First-principles data

With MS2, we obtain for TiW$_5$N$_6$ [C2/m] a DOS near E$_F$ (about ±0.4 eV) of 0.401 states/eV per atom. With r2SCAN, we obtain for Ni3S4 [Fd-3m] (+3% uniaxial strain along [111], other dimensions held) a DOS near E$_F$ (about ±0.4 eV) of 0.598 states/eV per atom, a strain-induced change in total energy of 7.872 meV per atom and an axial stress under uniaxial loading (tensile positive) of 5.554 GPa. Calculations on hexagonal Ti3ReS8 [P-6m2] (at the lattice parameters of Mo3ReS8) with WC (remark: doubtful) yield a DOS near E$_F$ (about ±0.4 eV) of 0.440 states/eV per atom. Calculations on VSn$_3$S$_8$ [P2/m] (uniaxially strained by -0.75% along [100]) with LDA yield a DOS near E$_F$ (about ±0.4 eV) of 0.345 states/eV per atom, a spin polarization around the Fermi energy of 38.19 % and a largest local spin magnetic moment μ$_{spin}$ of 0.689 μ_B.